{"formula": "amorphous Si0.8P0.2O2.1 on 4H-SiC", "xc": "dielectric-dependent PBE0", "remark": "a learned potential made the glass", "computed energy gap of the insulator [eV]": 9.228}
{"formula": "YF3 (111) on Rh (110)", "xc": "r²SCAN+rVV10", "remark": "this method missed its lab check", "film material's bulk static relative permittivity normal to the interface": 11.2, "electronic contribution to the film material's bulk dielectric constant along the normal": 2.57}